Calculated properties

GaY<sub>3</sub>Te<sub>2</sub> (Immm) was studied in DFT (r2SCAN), where its ΔH<sub>f</sub> equals -1.32 eV per atom.